DFT results

TiCuIn (P6₃/mmc, hexagonal); r2SCAN; density of states at the Fermi level 0.714 per eV per atom